WMoV2S8 (Pmm2, orthorhombic) was studied in r2SCAN+D3(BJ), where its formation enthalpy equals -1.04 eV/atom.
Within HSE06, YbCoIn2 (Cmcm) (remark: doubtful) is found to have a mean density of states in a window of roughly ±0.2 eV centred on EF of 0.548 states/eV per atom.
Within r2SCAN+rVV10, C8H9NTe (P-1) (remark: doubtful: it includes the strain energy of another functional's geometry) is found to have a formation enthalpy of -0.02 eV/atom.
Within vdW-DF2, Hf2MnIn (P4/mmm) is found to have a mean density of states in a window of roughly ±0.2 eV centred on EF of 0.544 states/eV per atom and a Fermi velocity averaged over the Fermi surface of 3.317 10⁵ m/s.